{"compound": "W2O3I4", "space_group": "C2/m", "system": "sheet, 1 layer", "method": "SCAN+rVV10", "ΔHf [eV per atom]": -1.2}
{"compound": "IrO4Ru", "space_group": "No. 109", "method": "MS-B86bl", "remark": "doubtful: it includes the strain energy of another functional's geometry", "ΔHf [eV per atom]": -0.7}
{"compound": "Ga4TeSe3", "space_group": "P63mc", "method": "optB88-vdW", "remark": "doubtful: it includes the strain energy of another functional's geometry", "ΔHf [eV per atom]": -0.5}
{"compound": "Ag5BaZn2", "space_group": "No. 71", "method": "BLYP", "remark": "doubtful: it includes the strain energy of another functional's geometry", "ΔHf [eV per atom]": -0.2}